Within RPBE, WC-type MoC (at 12 GPa) is found to have a N(E) within ~0.2 eV of EF of 0.212 states/eV per atom and an average electron speed at the Fermi level of 5.648 10⁵ m/s.

TaWMo6 (space group Pm) was studied in DFT (PBE), where its N(E) within ~0.2 eV of EF equals 0.555 states/eV per atom.

Within DFT (PBE), InGaNSb (space group P3m1) (+3% biaxial strain in the (0001) plane, other dimensions held) is found to have a N(E) within ~0.2 eV of EF of 0.199 states/eV per atom, a total energy per atom referenced to zero strain of 17.19 meV/atom and an avg. in-plane stress (+ = tension) of 3.675 GPa.

FeCoB2 (space group P2_1/m) (+0.8% biaxial strain in the (001) plane) was studied in DFT (PBE), where its N(E) within ~0.2 eV of EF equals 0.647 states/eV per atom, its spin polarisation of the electronic states near the Fermi level equals -69.43 %, its maximum spin magnetic moment on a single atom equals 1.093 μB, its total energy per atom referenced to zero strain equals 1.328 meV/atom and its avg. in-plane stress (+ = tension) equals 3.421 GPa.

bcc Sb was studied in DFT (LDA), where its N(E) within ~0.2 eV of EF equals 0.629 states/eV per atom, its average electron speed at the Fermi level equals 13.98 10⁵ m/s, its Hill shear modulus equals 23.29 GPa, its Hill Young's modulus EH equals 62.85 GPa, its VRH Poisson's ratio equals 0.349 and its longitudinal acoustic velocity (polycrystalline average) equals 3.595 km/s. Experimentally, Sb (R-3m) has a shear modulus of 20.6 GPa, a Young's modulus of 77.9 GPa (as-cast), a Poisson's ratio of 0.251 and a longitudinal speed of sound of 3.4 km/s.

TaMo2 (space group P-3m1) was studied in MS2, where its N(E) within ~0.2 eV of EF equals 0.501 states/eV per atom and its average electron speed at the Fermi level equals 7.576 10⁵ m/s.

Within WC, ilmenite TiFeO3 (space group R-3) is found to have a N(E) within ~0.2 eV of EF of 0.395 states/eV per atom, a spin polarisation of the electronic states near the Fermi level of -100 % and a maximum spin magnetic moment on a single atom of 3.515 μB. Experimentally, TiFeO3 (R-3) has an ordered moment of 4 μB (for Fe, approximate, neutron diffraction).

Within DFT (LDA), VRuO4 (space group Cmmm) (on the lattice of NbRuO4) is found to have a N(E) within ~0.2 eV of EF of 0.957 states/eV per atom, a spin polarisation of the electronic states near the Fermi level of 33.07 % and a maximum spin magnetic moment on a single atom of 0.434 μB.

GaGe2InTe5 (space group P3m1) was studied in DFT (r2SCAN), where its N(E) within ~0.2 eV of EF equals 0.290 states/eV per atom.

RuCoNiSi6 (space group P3m1) was studied in revPBE, where its N(E) within ~0.2 eV of EF equals 0.374 states/eV per atom.

Nb4TiN5 (space group I4/mmm) (-0.5% biaxial strain in the (100) plane) was studied in DFT (r2SCAN) (remark: doubtful), where its N(E) within ~0.2 eV of EF equals 0.419 states/eV per atom.

Within DFT (PBE), Ti2Ru3RhAl2 (space group P4/mmm) is found to have a N(E) within ~0.2 eV of EF of 0.347 states/eV per atom.